formula  theory  min. W-W interatomic distance, d_min [Å]
Σ19 (331)[1-10] symmetric tilt grain boundary in bcc W  r2SCAN meta-GGA  2.44